* CoNi3Si4 (011) [Pm]: DFT-r2SCAN (remark: on the first side of (011), N next to Si, H to Co and Ni) energy of NH3's fragments side by side in r2SCAN -1.26 eV
* Cs2Se2 [Pbam], H_i: the study of a defect (r2SCAN+rVV10, against HSE06's band edges, with one trapped carrier's self-interaction removed) defect's formation energy in mid-gap, under the growth that favours it 0.61 eV
* NbV3Se8 [P-6m2]: r2SCAN+rVV10 energy of the cheapest swap of two unlike atoms -0.18 eV
* TaPt3 (0001) [P63/mmc]: DFT-r2SCAN surface energy 1.90 J/m2
* KAu4Sn2 (001) [I-4c2]: DFT-r2SCAN surface energy 0.55 J/m2
* ScNb3(PO4)6 [R3], face: (1 0 4): r2SCAN+rVV10, with faces that a learned potential relaxed and DFT didn't formation energy of a 5 nm particle, from slabs that a learned potential relaxed and DFT didn't -2.599 eV per atom
* Eu3Pt13B2 [P6/mmm]: r2SCAN+rVV10 bulk modulus 192 GPa
* CuAlTeSe (010) [Cc]: HSE06, as a correction to r2SCAN electron affinity by HSE06 3.60 eV, ionisation energy by HSE06 at the most stable face 5.78 eV
* Li2SrGeSe4 [I-42m]: the study of doping limits (r2SCAN, against HSE06's band edges) n-type doping limit below the conduction-band bottom 0.39 eV
* tau-boride Hf2Co21B6: r2SCAN, with faces that a learned potential relaxed and DFT didn't formation energy of a 5 nm particle, from slabs that a learned potential relaxed and DFT didn't 0.012 eV per atom
* BiZn2VO6 [P-1]: DFT-r2SCAN formation energy -1.92 eV/atom
* Na2ZnGe2S6 [Cc]: DFT-HSE06 computed band gap 3.49 eV; vs lab value: band gap = 3.25 eV